DFT results

Task: estimate the DFT (PBEsol) result for a neutral Mg-on-Sb antisite in Mg7Sb in P-6m2 (48-atom cell) (remark: doubtful).
Answer: near-Fermi-level density of states (DOS, window half-width ≈ 0.4 eV) 0.434 states/eV per atom

Q: What does r2SCAN meta-GGA give for N(i)[0] in Mg-Pt-Au compound Mg6Pt5Au in P2/m (24-atom cell)?
A: The near-Fermi-level density of states (DOS, window half-width ≈ 0.4 eV) is 0.225 states/eV per atom.

Task: estimate the r2SCAN meta-GGA result for WNi5PtCu5 in Cm (remark: doubtful: the average over energy may be far from the value at the Fermi level itself, and can even change the other way).
Answer: near-Fermi-level density of states (DOS, window half-width ≈ 0.4 eV) 0.580 states/eV per atom

Task: estimate the r2SCAN meta-GGA result for AgMnSe4SnZn in C2.
Answer: near-Fermi-level density of states (DOS, window half-width ≈ 0.4 eV) 0.163 states/eV per atom, spin polarization near EF -38.46 % and largest single-site spin moment (m_max) 4.198 μB

Q: What does mBEEF give for Bi2CY4 in Fmmm?
A: The near-Fermi-level density of states (DOS, window half-width ≈ 0.4 eV) is 0.695 states/eV per atom.

Q: What does DFT (PBEsol) give for the La-Cu-Al compound La2Cu6Al in P-3m1?
A: The near-Fermi-level density of states (DOS, window half-width ≈ 0.4 eV) is 0.551 states/eV per atom.

Q: What does HSE06 hybrid DFT give for Zn(Al) (next to 4 Al, 2 Nb and 6 Ti) in Ti-Nb-Al compound Ti5NbAl6 in Immm (1 in 18)?
A: The near-Fermi-level density of states (DOS, window half-width ≈ 0.4 eV) is 0.529 states/eV per atom.

Task: estimate the HISS result for Ge substituting for C (next to 3 Si and 1 Ti) in NbTi2Si2C5 in P3m1 (1 in 15).
Answer: near-Fermi-level density of states (DOS, window half-width ≈ 0.4 eV) 0.228 states/eV per atom

Task: estimate the HSE06 hybrid DFT result for Mn(Ta) in tantalum disilicide in P3_212 (1 in 9).
Answer: near-Fermi-level density of states (DOS, window half-width ≈ 0.4 eV) 0.215 states/eV per atom

Task: estimate the r2SCAN+SOC result for a neutral Ag vacancy in Ta2AgAl3 in P63/mmc (36-atom cell).
Answer: near-Fermi-level density of states (DOS, window half-width ≈ 0.4 eV) 0.265 states/eV per atom

Q: What does r2SCAN+SOC give for Al(Mg) in Mg-Ti-Ta compound MgTiTa in P4/nmm (12.5% Al)?
A: The near-Fermi-level density of states (DOS, window half-width ≈ 0.4 eV) is 0.898 states/eV per atom.

Task: estimate the DFT (PBEsol) result for lanthanum iridium silicide (LaIr2Si2) in P4/nmm.
Answer: near-Fermi-level density of states (DOS, window half-width ≈ 0.4 eV) 0.544 states/eV per atom

Q: What does DFT-LDA give for yttrium copper manganese telluride (YCuMnTe3) in Cmcm?
A: The near-Fermi-level density of states (DOS, window half-width ≈ 0.4 eV) is 0.225 states/eV per atom, the spin polarization near EF is 11.64 % and the largest single-site spin moment (m_max) is 4.480 μB.

Task: estimate the DFT (PBEsol) result for Va(Rh)[0] in Sc-Rh-Al compound Sc3Rh2Al in P4/mmm (24-atom cell).
Answer: near-Fermi-level density of states (DOS, window half-width ≈ 0.4 eV) 0.605 states/eV per atom

Q: What does HSE06 hybrid DFT give for zirconium lead telluride (Zr5Pb3Te) in P6_3/mcm?
A: The near-Fermi-level density of states (DOS, window half-width ≈ 0.4 eV) is 0.363 states/eV per atom.

Q: What does DFT (PBEsol) give for Va(Mg)[0] (site 2 of 2) in Ca-Mg-Y compound CaMg6Y in P-6m2 (48-atom cell)?
A: The near-Fermi-level density of states (DOS, window half-width ≈ 0.4 eV) is 0.717 states/eV per atom.

Task: estimate the MS1 result for calcium gold indium germanide (Ca3AuIn3Ge2) in P31m.
Answer: near-Fermi-level density of states (DOS, window half-width ≈ 0.4 eV) 0.212 states/eV per atom

Q: What does HSE06 hybrid DFT give for Va(Se)[0] in nickel(II) selenide in P-3m1 (36-atom cell)?
A: The near-Fermi-level density of states (DOS, window half-width ≈ 0.4 eV) is 0.535 states/eV per atom.

Task: estimate the HSE06 hybrid DFT result for P substituting for B in CrB4 in Immm (1 in 24).
Answer: near-Fermi-level density of states (DOS, window half-width ≈ 0.4 eV) 0.098 states/eV per atom

Task: estimate the r2SCAN+D3(BJ)-ATM result for titanium ruthenium aluminum carbide (Ti6RuAlC4) in P-6m2.
Answer: near-Fermi-level density of states (DOS, window half-width ≈ 0.4 eV) 0.367 states/eV per atom

Q: What does mBEEF give for Va(Ti)[0] in hafnium titanium nitride (Hf5TiN6) in P-6m2 (48-atom cell)?
A: The near-Fermi-level density of states (DOS, window half-width ≈ 0.4 eV) is 0.253 states/eV per atom.

Task: estimate the HSE06 hybrid DFT result for N(B) in palladium boride (Pd2B) in Pnnm (1 in 8).
Answer: near-Fermi-level density of states (DOS, window half-width ≈ 0.4 eV) 0.202 states/eV per atom

Q: What does r2SCAN+SOC give for Ga(Al) (site 1 of 2) in aluminum hafnium zirconium carbide (Al4Hf2ZrC6) in R-3m (1 in 16)?
A: The near-Fermi-level density of states (DOS, window half-width ≈ 0.4 eV) is 0.118 states/eV per atom.

Task: estimate the r2SCAN meta-GGA result for Va(Ta)[0] in Ta-Rh-Cu compound TaRhCu2 in I-4m2 (36-atom cell).
Answer: near-Fermi-level density of states (DOS, window half-width ≈ 0.4 eV) 0.400 states/eV per atom